DFT results

CrYO3 [Pnma, orthorhombic] | SevenNet-l3i5 (machine-learned potential) (remark: not the ground state) | volume per atom 11.4 Å³ per atom
WMoSe4 [P-6m2], +2% biaxial strain in the (0001) plane | PET-MAD-S 1.6+D3(BJ) (machine-learned potential) | volume per atom 21.5 Å³ per atom